First-principles data

Si4C (I4_1/amd) by DFT-LDA -> DOS within ~0.2 eV of E_F 0.098 states/eV per atom
CoVS3(100) surface (P2_1/m), 17.5 Å thick by HSE06 hybrid DFT -> DOS within ~0.2 eV of E_F 0.254 states/eV per atom